Calculated properties

- bare Si(100) in the p(2×2) buckled-dimer reconstruction, Cl atom (bonded to Mo, and to Si of the surface; one of 4 alike) of intact adsorbed MoCl5, θ = 0.85 nm⁻²: r2SCAN on r2SCAN+rVV10 geometries (remark: may be in another magnetic state; at best metastable, as a reacted form is lower; less sure, as electrons probably drifted into a level that the hole pulls down) Bader charge on core-ionised Cl, counting the hole's positive charge -0.06 e, increase in the adsorbate's Bader electron population with the core hole (an overestimate of the charge transfer) 0.52
- calcium fluoride (Fm-3m), Ca monovacancy paired with a La-on-Ca substitution (VCa–LaCa), global-minimum configuration found for each charge state: HSEsol (remark: not checked against measurements) relaxation volume for q = -1, E_F at the VBM 20.5 Å³, defect relaxation volume in charge state -1 at E_F = E_CBM 9.4 Å³, lowest (most negative or least positive) strain derivative of the formation energy among defect orientations, (001) biaxial tension, charge state -1, Fermi level at the valence band maximum -176 meV/%, largest (most positive) strain derivative of the formation energy among defect orientations, (001) biaxial tension, charge state -1, Fermi level at the valence band maximum -150 meV/%, lowest slope of formation energy vs. tensile strain among defect orientations, uniaxial stress along [110], charge -1, Fermi level at the valence band maximum -47 meV/%, strain coefficient of the formation energy (tension positive) for uniaxial loading along [110] with free lateral relaxation, most positive over orientations, charge -1, Fermi level at E_V -33 meV/%
- the aqueous conversion of [Cu(C6H5N3)2(H2O)2]⁺ (tetrahedral, singlet, ligand bound by 2 ring N, protonated at ring N ×2) to [Cu(C6H5N3)2(H2O)]⁺ (T-shaped, singlet, ligand bound by 2 ring N, protonated at ring N ×2), balanced by liquid water; ligand, in any protonation state: benzotriazole: ωB97M-V/SMD//B3LYP-D4 with 12 explicit outer waters and a learned potential's vibrations (remark: not checked against measurements; unsure by about 10 kJ/mol) ΔG° at 25 °C 10.0 kJ mol⁻¹
- freestanding (111)-oriented monoclinic Hf0.5Zr0.5O2 (P21/c) thin film with a thickness of 6 cation layers, Hf and Zr alternating plane by plane, bare surfaces, 2 Y on Hf sites and 1 O vacancy per 49 Å² lateral cell, dopants in the middle layers: r2SCAN+rVV10 (remark: not checked against measurements; the k-mesh can miss a band edge) E_vac − E_VBM at the surface with the higher E_vac 7.12 eV, ionization energy (IE) on the side with the lower vacuum energy 6.88 eV, higher-vacuum-level-side electron affinity 3.12 eV, electron affinity (E_vac − E_C), lower-E_vac surface 2.88 eV, computed energy gap (counting any surface states) 4.00 eV
- gallium nitride, Pt-on-Ga substitution (PtGa), charge -1, spin 1, about C3v symmetry, nucleus: Ga with 4 N at 1.90 to 1.96 Å, 3.03 Å from the atom with the most spin, mean of 3 alike: r2SCAN on HSE06 geometries C_Q(⁶⁹Ga) -11.9 MHz, spin-up minus spin-down electron count in the atom's Voronoi cell 0.009 electrons
- ZrSiO4 (I41/amd), interstitial F: r2SCAN (remark: this charge state isn't settled) minimum F–Si interatomic distance in charge state +2 1.64 angstrom
- diffusion of the O vacancy along the Σ3 (112)[1-10] symmetric tilt grain boundary in rock-salt MgO, in the +2 charge state: DD-PBE0 (remark: the same calculation in r2SCAN missed its lab check; no finite-size charge correction) barrier height for diffusive migration along [1-10] 1.51 eV, barrier height for diffusive migration along [11-1] 1.54 eV, excess migration barrier over bulk for the easiest direction -0.71 eV
- 6-atom Ta cluster on the Rh(111) surface, without surface reaction: r2SCAN+rVV10 (remark: this method missed its lab check; a larger cell may hold a lower, longer shape; the slab's magnetism may be an artefact) energy of the heaped or upright form relative to the flat-lying form 0.49 eV
- the first transition state in the aqueous cleavage of the Si-O bond of Si(C(CH3)3)(OH)2-OSiH3 (a cluster model of a low-k film or a silane's monolayer) by H3PO4, 3 further explicit waters, etchant at 1 mol/L, associative path; at this point: Si-O forms and H transfer: B3LYP-D4/C-PCM Si–O(leaving group) distance 1.633 angstrom, magnitude of the imaginary frequency ν‡ 113 cm^-1, incipient Si–O bond length 2.372 angstrom, ∠(incoming group···central atom–leaving group) 79 degrees
- the reaction RuHCl3* → RuCl3* + H* on Al/Ru-terminated RuAl(110): RPBE//rev-vdW-DF2 activation barrier relative to the adsorbed reactant 0.51 eV
- amorphous 2:1:1 indium-gallium-zinc oxide, O atom (bonded to 1 In and 2 Ga; 3.07 Å from the defect) at interstitial H (charge +1; as a hydroxyl; nearest metals Ga at 2.3 Å, In at 2.6 Å, In at 2.8 Å, Ga at 3.1 Å and In at 3.2 Å): r2SCAN (remark: not checked against measurements; a learned potential made the glass; includes a lasting rearrangement of the glass; without the cell's charged background, about 0.2 eV higher per unit of positive charge; with the core hole its sign may differ) O 1s binding energy shift without final-state effects, relative to the O average in the defect-free film -0.19 eV, initial-state O 1s core-level shift (CLS) from the same atom's binding energy in the pristine structure 0.05 eV
- O/Mo(110) (2×1), 0.5 ML in threefold hollow sites, band of the up-and-down vibration of H bonded to three Mo (mixed with the in-plane vibration of H bonded to three Mo; one mode per cell) at the reacting site after the step N2H4 → NHNH2* + H* (N2H4 dissociates at a bond to H), 1.1 nm² surface cell: PBEsol (remark: such values missed their lab check in r2SCAN+rVV10; the product may have lower forms) ω_harm 1447 cm^-1